{"formula": "GaGe", "sg": "Cm, #8", "xc": "optPBE-vdW", "density of states within about 0.2 eV of the Fermi level [states/eV per atom]": 0.245, "mean Fermi velocity [10⁵ m/s]": 9.540}